With r2SCAN on r2SCAN+rVV10 geometries, we obtain for a surface Si atom (bonded to 3 Si, and to Cl of the adsorbate; 0.4 Å below the adsorbate-free surface's top heavy atom) beside intact adsorbed Si2Cl6 on unpassivated silicon (100) in the p(2×2) tilted-dimer structure (adsorption density 0.85 nm⁻²) (remark: at best metastable, as a reacted form is lower) a ground-state Bader charge of Si of 0.14 e and a Si Bader charge (core-hole state, incl. hole charge) of -0.72 e.